First-principles data

hexagonal Ti3SiC4 (P-6m2, no. 187); r²SCAN+rVV10; density: 4.016 g/cm³; mean distance to the nearest neighbour: 1.986 Å; lattice constant a: 3.438 Å; lattice constant c: 8.876 Å; mean distance from the Ti site to its 3 nearest neighbours: 1.987 Å
trigonal Ru6PtNi2 (P-3m1, no. 164); PET-OMat-S (machine-learned potential); bulk modulus: 252 GPa
monoclinic La3Ru2Ge3 (C2/m, no. 12), +2% biaxial strain parallel to (010); DFT (r2SCAN); lattice constant a: 16.64 Å; lattice constant b: 4.468 Å; lattice constant c: 5.359 Å; density: 7.112 g/cm³; mean distance to the nearest neighbour: 2.728 Å; shortest distance from Ge to its first shell of neighbours: 2.398 Å
cubic Ti6RhPd (Pm-3, no. 200); DFT (r2SCAN); volume: 15.8 Å³ per atom
trigonal In2TiF6 (P-3m1, no. 164), +0.8% [1-100] uniaxial strain; N12-SX; calculated smallest direct gap: 3.869 eV
cubic ZrMnRhGe (F-43m, no. 216); BEEF-vdW; shear modulus (Hill average): 75.26 GPa; Young's modulus (Hill average): 197.9 GPa; elastic constant C11: 289.9 GPa; elastic constant C12: 121.6 GPa; elastic constant C44: 69.87 GPa; Poisson's ratio (Hill average): 0.314
triclinic Na4Ga4As3P (P1, no. 1); DFT-PBEsol; volume: 22.6 Å³ per atom
tetragonal AgCd2GaS4 (I-42m, no. 121); PET-MAD-S 1.6+D3(BJ) (machine-learned potential); bulk modulus: 64 GPa